DFT results

Within r²SCAN with HSE06 band edges, tin on the bismuth site (Sn_Bi) in Bi₆MgO₈(SO₄)₂ (C2) (site 4c at 0.15 0.51 0.65, in the growth that favours it most) is found to have a formation energy with Fermi level in mid gap of 1.78 eV.

Within r²SCAN with HSE06 band edges, magnesium on the aluminum site (Mg_Al) in CaAl₂SiO₆ (Cc) (site 4a at 0.01 0.41 0.52) is found to have a unpaired electrons (charge 0) of 1 and a unpaired electrons (charge -1) of 0.00.

Magnesium on the aluminum site (Mg_Al) in ordered CuIn₀.₅Al₀.₅S₂ (I4̄2m) was studied in r²SCAN with HSE06 band edges, where its transition level above valence band (0/-1) equals 0.15 eV and its transition level below conduction band (0/-1) equals 1.61 eV.

V_O migration in Zr₆C₃O₂ (C2/m) (path: the easiest) was studied in r²SCAN on a learned potential's paths, where its migration barrier equals 2.30 eV.

Within DFT-HSE06, Li on Mg's site in rutile MgF2 (P42/mnm) (remark: further charges may be stable) is found to have a transition level above valence band (+1/0) of 0.45 eV, a transition level below conduction band (+1/0) of 9.03 eV, a transition level above valence band (0/-1) of 0.92 eV and a transition level below conduction band (0/-1) of 8.55 eV.

Within DFT-r2SCAN, the (001) NdOs₄B₄ surface (P4₂/n) (terminated by Os₂B₂ over Nd) is found to have an outer atoms move out from slab middle (B) of -0.16 Å and an outer atoms move out from slab middle (Os) of -0.18 Å.

Within r²SCAN+rVV10 with HSE06 band edges, magnesium on the cadmium site (Mg_Cd) in ordered Mg₀.₅Cd₀.₅Te (P3m1) (in the growth that favours it most) is found to have a formation energy with Fermi level at valence band top (charge +2) of 0.88 eV and a formation energy with Fermi level at valence band top (charge 0) of -0.01 eV.

Within DFT-HSE06, the (201̄) Cu₂CdGeTeSe₃ surface (Cm) (terminated by Se over 2 Cu, from the bulk band edges) is found to have an electron affinity of 5.1 eV.

Within DFT-r2SCAN, a complex of silicon on the hafnium site and yttrium on the hafnium site (Si_Hf–Y_Hf) in monoclinic HfO₂ (remark: some electrons of Si_Hf–Y_Hf(-2) may be the host's own; some electrons of Si_Hf–Y_Hf(-3) may be the host's own) is found to have a transition level above valence band (-2/-3) of 4.54 eV.

As on Se's site in PtTeSe4 (C2/m) (site 4i at 0.38 0 0.09) was studied in DD-RSH-CAM, where its transition level above valence band (0/-1) equals 0.00 eV and its transition level below conduction band (0/-1) equals 0.32 eV.

Within r²SCAN+rVV10 with HSE06 band edges, Zn on Ag's site in AgZnGaTe3 (Cm) (in the growth that favours it most) is found to have a formation energy with Fermi level at valence band top (charge +1) of -0.02 eV and a formation energy with Fermi level at valence band top (charge 0) of 0.94 eV.

A neutral Sm vacancy in Sm2Fe12P7 (P-6) (site 1d at 1/3 2/3 0.5, Sm-rich) was studied in DFT-r2SCAN, where its defect formation energy equals 3.3 eV.